DFT (r2SCAN) run on Ta2N (P-31m), C migration by the interstitial mechanism, at rest C takes a site of N and pushes that atom out (remark: not checked against measurements; the lowest interstitial has a host atom off its site, which may take a high barrier to reach; in the undisturbed crystal it would dissolve less, bind to vacancies more strongly and perhaps move faster; reaching this path from the most stable site may cost more) finished: activation energy for migration in the (001) plane neglecting zero-point energy = 3.20 eV, Em in the (001) plane (incl. ZPE) = 3.16 eV
DFT (r2SCAN) run on niobium diboride (P6/mmm), O interstitial migration (remark: not checked against measurements; the real crystal is probably full of vacancies, unlike this ideal one) finished: activation energy for migration in the (001) plane neglecting zero-point energy = 0.97 eV, Em in the (001) plane (incl. ZPE) = 0.93 eV
PBEsol on rescaled r2SCAN geometries run on tantalum hemicarbide (P-3m1), N interstitial migration (remark: not checked against measurements) finished: activation energy for migration in the (001) plane neglecting zero-point energy = 2.72 eV, energy barrier to diffusion parallel to the (001) plane with zero-point vibrational energy from r2SCAN = 2.72 eV